Compound; Space group; Case; Method; Remark; Result; measured
CuKS₃U; Cmcm; -; PBEsol; -; longest distance from Cu to its first shell of neighbours 2.344 Å; -
AuTa₂; C2/m; on the lattice of V2Au; r2SCAN; -; bulk modulus 409 GPa; -
C₄ScZr; P6/mmm; -; PET-OMAD-S (machine-learned potential); "doubtful: it relaxed to a cell whose proportions differ from the given one's by over 8%; without LO-TO splitting"; highest zone-center phonon 544 cm⁻¹; -
BrCl₅Cs₂Ru; I4mm; -; HSE06; -; magnetic moment 0.22 μB per atom; -
wurtzite CdSe; -; +6.75% shear strain between [0001] and [11-20]; HSE06; -; "calculated smallest direct gap 1.414 eV; hole mass (harmonic mean over directions) 0.307 m_e; energy relative to the unstrained cell 5.769 meV/atom; shear stress 0.942 GPa"; unstrained CdSe (P63mc): band gap = 1.7 eV (bulk), hole mass = 0.6 m_e (density-of-states)
Cs₂FGaH₄; P4/mmm; -; vdW-DF3-opt1; doubtful: it includes the strain energy of another functional's geometry; formation energy -0.74 eV per atom; -
Ge₂Pd₇V; I4/mmm; -; MACE-MPA-0 (machine-learned potential); -; lowest optical phonon at the zone centre (negative if imaginary) 73.10 cm⁻¹; -
Cr2Mo5; C2/m; -; PBEsol; -; elastic Debye temperature 476.4 K; -
InNb₂PdV₂; Cmm2; -0.8% uniaxial strain along [010]; r2SCAN; -; "longest distance from Pd to its first shell of neighbours 3.378 Å; mean transverse strain 0.235 %"; -
MnB2GeO6; R-3; spins alternating (0001) planes; PBEsol; -; "largest spin moment on one atom 4.357 μB; energy relative to the ferromagnetic start -3.34 meV per Mn atom"; -
CdO₃Si; R-3; -; PBEsol; -; bulk modulus 187 GPa; -
BeCd3S4; I-42m; -1% uniaxial strain along [110]; HSE06; -; mean transverse strain 0.327 %; -
Co2Ag3Al3; P4/mmm; at 2.5 GPa; PBEsol+SOC; -; "density of states within about 0.2 eV of the Fermi level 0.474 states/eV per atom; largest spin moment on one atom 0.471 μB; largest orbital moment on one atom, in size 0.024 μB"; -
Si13C; Imm2; -; PBEsol; -; volume 18.4 Å³ per atom; -
Sc4Te3Se; Cmmm; +1.2% uniaxial strain along [100]; LDA; -; calculated band gap 0.00 eV; -
Cl₂Cr; P2₁; -; HSE06; -; calculated band gap 3.57 eV; -